Simulation summary

When the reaction Al(N(CH3)2)3* → Al(N(CH3)2)2* + N(CH3)2* on Al/Ni-terminated NiAl(110) precovered with 2.4 dmap per nm² (1.64 nm² cell, dmap: 1-dimethylamino-2-propoxide) is calculated with optB88-vdW//rev-vdW-DF2 (remark: the same calculation in rev-vdW-DF2 missed its lab check on clean surfaces' barriers; the layer has a lower arrangement that the search missed; the surface itself rearranges; the layer rearranges into a higher form than its reference, and a lower one may exist; any barrier to entering the layer is left out), the transition-state level on the energy profile, with the gas-phase reactant as zero is -0.42 eV.
We ran RPBE//rev-vdW-DF2 on the SiH3Cl* → SiH3* + Cl* elementary reaction on Si-terminated MnP-type RhSi ((011) facet, axes b < a < c) with an F precoverage of 10.1 per nm² (in-plane cell area 1.58 nm²) (remark: the layer has a lower arrangement that the search missed; the barrier may be too high, as the path starts above the reactants' lowest state; the surface itself rearranges; counts from the reactant's rearranged layer; the top may be too high, as its layer is in a higher form than the reactant's; may include a further rebuilding of the surface; a lower path, on which other bonds change too, may exist; DFT didn't follow the whole path) and found that its transition-state level on the energy profile, with the gas-phase reactant as zero is 4.13 eV.